With transition-state theory on r2SCAN+rVV10, we obtain for the reaction MoCl5 → MoCl5* (between the inhibitors) at a full inhibitor layer of butylphosphonic acid (bound by BuPO3H2 → PC4H10O3* + H*; 3.8 per nm²) on bare TiSi2(001) in the C54 phase (surface cell area 1.57 nm², p = 10 Pa) (remark: not checked against measurements; each molecule is taken to wait as the bound ion; from a constrained structure, not a true saddle; the adsorbed precursor is ionized, so this holds only at about one per cell; the product can fall back, so it assumes a further step that takes 1 s; the slab has a lower form; the top may be a constrained point on the way into the layer; with estimated vibrations) a log10 of net reaction events per site per second at 250 °C, disregarding competing reactions of -4.8, a log10 of net reaction events per site per second at 400 °C, disregarding competing reactions of -4.3 and a log10 of net reaction events per site per second at 550 °C, disregarding competing reactions of -4.6.
Calculations on the reaction [C6H15O3Si]* + HfCp(NMe2)3 → NMe2* + [C6H15O3Si]Hf(C5H5)(NMe2)2* (HfCp(NMe2)3 = (cyclopentadienyl)tris(dimethylamido)hafnium) at a full inhibitor layer of trimethoxy(propyl)silane (bound by Si(nPr)(OMe)3 → SiC6H15O3* + ½ H2; 1.9 per nm²) on bare Ru(0001) (1.57 nm² cell, gas at 10 Pa) with transition-state theory on optB88-vdW//r2SCAN+rVV10 (remark: not checked against measurements; an unconfirmed saddle; the product can fall back, so it assumes a further step that takes 1 s; with estimated vibrations) yield a log10 of net reaction events per site per second at 150 °C, disregarding competing reactions of -25.9, a log10 of net reaction events per site per second at 250 °C, disregarding competing reactions of -23.2 and a log10 of net reaction events per site per second at 350 °C, disregarding competing reactions of -22.7.
With transition-state theory on optB88-vdW//r2SCAN+rVV10, we obtain for the reaction HfCp(NMe2)3 → C11H22HfN3* + H* (by C-H scission; HfCp(NMe2)3 = (cyclopentadienyl)tris(dimethylamido)hafnium) at a full inhibitor layer of 1-hexyne (bound by BuCCH → C6H9* + ½ H2; 5.4 per nm²), less one molecule per cell, on W(110) (clean surface) (surface cell area 1.48 nm², p = 10 Pa) (remark: not checked against measurements; a product has no bond to the surface, and might desorb; an unconfirmed saddle; with estimated vibrations) a log10 of net reaction events per site per second at 150 °C, disregarding competing reactions of -27.6, a log10 of net reaction events per site per second at 250 °C, disregarding competing reactions of -23.7 and a log10 of net reaction events per site per second at 350 °C, disregarding competing reactions of -21.0.
Calculations on the reaction [C4H9S]* + Mo(MeCp)(CO)2(NO) → [C4H9S]Mo(MeCp)(CO)(NO)* + CO (Mo(MeCp)(CO)2(NO) = dicarbonyl(methylcyclopentadienyl)(nitrosyl)molybdenum) at a full inhibitor layer of butanethiol (bound by BuSH → C4H9S* + ½ H2; 5.9 per nm²), less one molecule per cell, on bare Mo(110) (1.54 nm² cell, gas at 10 Pa) with transition-state theory on optB88-vdW//r2SCAN+rVV10 (remark: not checked against measurements; from a constrained structure, not a true saddle; other bonds change too; the top may be a constrained point on the way into the layer; with estimated vibrations) yield a log10 of net reaction events per site per second at 150 °C, disregarding competing reactions of -22.5, a log10 of net reaction events per site per second at 250 °C, disregarding competing reactions of -19.0 and a log10 of net reaction events per site per second at 350 °C, disregarding competing reactions of -16.7.
Calculations on the reaction aniline → NHPh* + H* (by N-H scission) on Co(0001) surface with a full monolayer of hydrogen adsorbed at fcc sites (surface cell area 0.84 nm², p = 10 Pa) with transition-state theory on optB88-vdW//r2SCAN+rVV10 (remark: r2SCAN+rVV10 missed its lab check on sticking probabilities; assumes that the H is carried off) yield a log10 of net reaction events per site per second at 150 °C, disregarding competing reactions of -15.5, a log10 of net reaction events per site per second at 250 °C, disregarding competing reactions of -12.6, a log10 of net reaction events per site per second at 350 °C, disregarding competing reactions of -10.6 and a log10 of net reaction events per site per second at 450 °C, disregarding competing reactions of -9.1.
With transition-state theory on rev-vdW-DF2//r2SCAN+rVV10, we obtain for the reaction MoF6 → MoF5* + F* on Pt(111) (clean surface) (surface cell area 1.07 nm², p = 10 Pa) (remark: this method missed its lab check on sticking probabilities; a higher saddle may lie on the way; a structure isn't fully relaxed; its electronic state is in doubt; the product can fall back, so it assumes a further step that takes 1 s) a log10 of net reaction events per site per second at 150 °C, disregarding competing reactions of -17.6, a log10 of net reaction events per site per second at 250 °C, disregarding competing reactions of -16.3, a log10 of net reaction events per site per second at 350 °C, disregarding competing reactions of -15.4 and a log10 of net reaction events per site per second at 450 °C, disregarding competing reactions of -14.7.
Calculations on the reaction [C4H9O3P]H* + HfCp(NMe2)3 → [C4H9O3P]Hf(C5H5)(NMe2)2* + HNMe2 (HfCp(NMe2)3 = (cyclopentadienyl)tris(dimethylamido)hafnium) at a full inhibitor layer of butylphosphonic acid (bound by BuPO3H2 + OH* → PC4H10O3* + H2O; 3.4 per nm²), less one molecule per cell, on amorphous SiO2 with 4.1 OH per nm² (1.45 nm² cell, gas at 10 Pa) with transition-state theory on r2SCAN+rVV10 (remark: not checked against measurements; an upper limit; one patch of a glass that a learned potential made; the slab has a lower form; with estimated vibrations) yield a log10 of net reaction events per site per second at 150 °C, disregarding competing reactions of 4.1, a log10 of net reaction events per site per second at 250 °C, disregarding competing reactions of 4.1 and a log10 of net reaction events per site per second at 350 °C, disregarding competing reactions of 4.0.
Calculations on the reaction Ru(PhEt)(Et-chd) → Ru(PhEt)* + Et-chd (Ru(PhEt)(Et-chd) = (1-ethyl-1,4-cyclohexadiene)(ethylbenzene)ruthenium) on β-Si3N4(0001) with 6.0 OH and 6.0 NH per nm² (1.50 nm² cell, gas at 10 Pa) with transition-state theory on HSE06-D3(BJ)//r2SCAN+rVV10 (remark: r2SCAN+rVV10 missed its lab check on sticking probabilities; a lower path may exist; from a constrained structure, not a true saddle; the slab has a lower form; with estimated vibrations) yield a log10 of net reaction events per site per second at 150 °C, disregarding competing reactions of -24.4, a log10 of net reaction events per site per second at 250 °C, disregarding competing reactions of -20.1, a log10 of net reaction events per site per second at 350 °C, disregarding competing reactions of -17.2 and a log10 of net reaction events per site per second at 450 °C, disregarding competing reactions of -15.1.